DFT results

With r2SCAN+rVV10, we obtain for a freestanding ZrO2 membrane with (011) faces and 8 cation layers, derived from the polar oIII polymorph (Pca2_1) (polar axis: c, adsorbates: none) (remark: the same calculation in HSE06 missed its lab check; it may have no barrier to the lower form; only metastable; the k-mesh can miss a band edge) an ionisation energy (from the bulk band edge, polarization's positive face) of 5.34 eV and an ionisation energy (from the bulk band edge, polarization's negative face) of 7.05 eV.
With r2SCAN+rVV10, we obtain for a free-standing (110) film of 4 cation layers cut from non-polar orthorhombic (Pbcn) Hf0.5Zr0.5O2 (indexed on a 5.0 × 5.7 × 5.2 Å cell, Hf and Zr in alternate planes, with 2 H2O taken up on each face per 39 Å² cell) (remark: not checked against measurements; sensitive to the arrangement of H; the k-mesh can miss a band edge) an ionisation energy (mean of both faces) of 7.41 eV, an electron affinity (mean of both faces) of 2.17 eV and a calculated band gap (counting any surface states) of 5.2 eV.